Computed values

HSE run on NbCuAu7In (space group Cm) (remark: the magnetic order is undecided) finished: net moment = 0.0 μB/atom
r2SCAN+rVV10 run on Li2Sb(AsF6)F6 (space group R-3) finished: net moment = 0.0 μB/atom
GGA-PBEsol run on Tl3HgCdTa3O14 (space group C2/c) finished: net moment = 0.0 μB/atom
r²SCAN run on CoCuBeSi (space group F-43m) finished: net moment = 0.0 μB/atom
r2SCAN+rVV10 run on KNaBiS2 (space group Pc) finished: net moment = 0.0 μB/atom
r2SCAN+rVV10 run on Cs2Ge2SiO7 (space group P-1) finished: net moment = 0.0 μB/atom
r²SCAN run on HgIn2GeN4 (space group I-42m) finished: net moment = 0.0 μB/atom
GGA-PBEsol run on LaCu2In (space group Fm-3m) finished: net moment = 0.0 μB/atom
r²SCAN run on LuSc22MoSe24S24 (space group P1) (remark: the magnetic order is undecided) finished: net moment = 0.0 μB/atom
r2SCAN+rVV10 run on Mg3In2Sn3As8 (space group P-42m) finished: net moment = 0.0 μB/atom
r²SCAN run on TaSbO4 (space group C2/c) finished: net moment = 0.0 μB/atom
r2SCAN+rVV10 run on Cs2ZnHfS4 (space group C2/c) finished: net moment = 0.0 μB/atom